Calculations on La4Pd12Cu [Im-3m] with r2SCAN yield a states at the Fermi level per eV per atom of its element (La 5d) of 0.26, a states at the Fermi level per eV per atom of its element (La 4f) of 0.024, a states at the Fermi level per eV per atom of its element (Pd 4d) of 0.059 and a states at the Fermi level per eV per atom of its element (Cu 3d) of 0.18.